Simulation summary

formula & symmetry & system & functional & remark & E_vac − E_F [eV] & measured \\
\hline
NbMo2Se4Te2 & - & neutral Te vacancy in a sheet, 27-atom cell & r²SCAN+SOC & - & 5.31 & - \\
(100) CoSi₃Zr surface & Cmmm & film 3.8 angstroms in thickness & PBEsol+SOC & doubtful & 4.56 & - \\
InSnBi & - & (100) film, about 9 Å thick & r²SCAN & - & 4.03 & - \\
(010) Ba₃LaO₄ surface & C2/m & film 5.7 angstroms in thickness & r²SCAN+D3(BJ)-ATM & - & 2.34 & - \\
MgScHf & P4/nmm & (100) surface, 9.5 Å film & WC & - & 2.71 & - \\
(100) NiPtTiZn surface & I4̄m2 & film 7.6 angstroms in thickness & DFT-LDA & - & 4.75 & - \\
(001) BiMg₆Sn₅ surface & Immm & film 7.2 angstroms in thickness & r²SCAN & doubtful & 4.02 & - \\
(112̄0) C₄Ti₂VW surface & R3m & film 6.0 angstroms in thickness & HSE & - & 4.05 & - \\
(101̄1) Rh₆Ta₇ surface & R3̄m & film 8.8 angstroms in thickness & GGA-PBEsol & - & 4.42 & - \\
(100) Ba₄BiOP surface & I4mm & film 12.8 angstroms in thickness & DFT-LDA & - & 1.71 & - \\
(101̄0) Nb₃Pt₂V₃ surface & R32 & film 8.1 angstroms in thickness & vdW-DF & - & 3.65 & - \\
LaIrAl2 & Cmcm & (001) surface, 14.6 Å film & optB88-vdW & - & 3.62 & - \\
(100) rutile-type ruthenium(IV) oxide surface & - & film 6.7 angstroms in thickness & GGA-PBEsol & - & 5.67 & RuO2 (tetragonal, P42/mnm): work function = 5.2 eV \\
V2GaC & P63/mmc & (10-10) surface, 7.5 Å film & HSE & - & 3.93 & - \\
CuFeSb & - & (112̄0)-oriented film, ~8 Å thick, outermost Cu replaced by Au & GGA-PBEsol & - & 4.68 & - \\
Ag₃Pd & - & (100)-oriented film, ~12 Å thick ({0001} of the parent hexagonal lattice) & GGA-PBEsol & - & 4.75 & - \\